Computed values

formula; functional; remark; minimum activation energy over directions, referenced to bulk diffusion [eV]; activation energy of the triple product sδD_gb minus that of bulk diffusion (easiest direction) [eV]
Ru diffusion along the Σ5 (001) twist grain boundary in fcc Ir; RPBE; "the same calculation in r2SCAN missed its lab check; not relaxed in its magnetic state"; -1.71; -1.75
Zn diffusion along the Σ13 (320)[001] symmetric tilt grain boundary in fcc Cu; DFT-PBEsol; "the same calculation in r2SCAN missed its lab check; may depend on the cell's width"; -1.15; -1.34